Simulation summary

formula & space group & method & result \\
\hline
T1-phase NaNbO$_3$ & Cmcm & r²SCAN & hole mass (along b) 1.3 m_e; hole mass (along c) 1.3 m_e; hole mass (along a) 39 m_e \\
Mg2Zn7 & R-3m & r²SCAN & formation energy -0.08 eV/atom \\
RbKF$_6$ & C2/m & r²SCAN & nearest neighbours (F–F) 1.82 Å; nearest neighbours (K–F) 2.61 Å; nearest neighbours (Rb–F) 2.73 Å \\
InGa2I3 & I4/mmm & r2SCAN+rVV10 & calculated least direct gap with spin-orbit coupling 1.07 eV \\
La3Rh7Au2 & R-3m & r²SCAN & resistivity times mean free path along worst axis 38.3 ×10⁻¹⁶ Ω m² \\
La$_6$NiIr$_2$Pt & R3 & r²SCAN & states at the Fermi level 0.71 per eV per atom \\
Fe2CuGa & I4/mmm & r²SCAN & electrons per atom (filled shells, Fe 3d) 6.8; band centre from the Fermi level (filled shells, Fe 3d) -2.71 eV; electrons per atom (filled shells, Cu 3d) 9.7; band centre from the Fermi level (filled shells, Cu 3d) -3.58 eV; electrons per atom (filled shells, Ga 4s) 1.3; band centre from the Fermi level (filled shells, Ga 4s) -7.41 eV \\
CsTl$_2$Mn$_3$Cl$_9$ & R$\bar{3}$m & r2SCAN+U+rVV10 & electron mass (in the ab plane) 0.68 m_e; electron mass (along c) 1.0 m_e \\
Ce$_3$Pt$_3$InSn$_2$ & Amm2 & r²SCAN & electrons per atom (filled shells, Sn 5p) 2.7; band centre from the Fermi level (filled shells, Sn 5p) -2.90 eV \\
Hf$_3$WAl$_8$ & R3m & r²SCAN & reflectance (450 nm) 55 %; reflectance (550 nm) 54 %; reflectance (633 nm) 54 %; reflectance (650 nm) 54 % \\
La$_3$ScIn$_4$ & P4/mmm & r²SCAN & width of hyperbolic range 0.00 eV; mean interband ε2 from 800 to 2500 nm 40 \\
Sc$_4$NiRu$_2$Sn & R$\bar{3}$m & r²SCAN & mean Bader charge (Sc) 1.49 e; mean Bader charge (Ni) -1.22 e; mean Bader charge (Ru) -1.80 e; mean Bader charge (Sn) -1.14 e \\
Sc$_4$CoCu$_2$Al & R$\bar{3}$m & r²SCAN & elastic constant (C11) 153 GPa; elastic constant (C12) 71.9 GPa; elastic constant (C13) 42.5 GPa; elastic constant (C33) 178 GPa; elastic constant (C44) 46.1 GPa; elastic constant (C14) -12.1 GPa \\
NaInCr2O8·2H2O & C2/m & r²SCAN & field gradient Vzz (Na) -0.62 ×10²¹ V/m²; field gradient's asymmetry (Na) 0.56; quadrupole coupling size (Na) 1.57 MHz; highest NQR line (Na) 0.825 MHz; field gradient Vzz (In) -1.11 ×10²¹ V/m²; field gradient's asymmetry (In) 0.34 \\
CsLaSnI$_6$ & P312 & r2SCAN+rVV10 & nearest neighbours (La–I) 3.17 Å; nearest neighbours (Sn–I) 3.17 Å; nearest neighbours (Cs–I) 3.77 Å \\
Y$_6$InGe$_2$Se$_3$ & C2/m & r2SCAN+rVV10 & reflectance (450 nm) 33 %; reflectance (550 nm) 37 %; reflectance (633 nm) 38 %; reflectance (650 nm) 38 % \\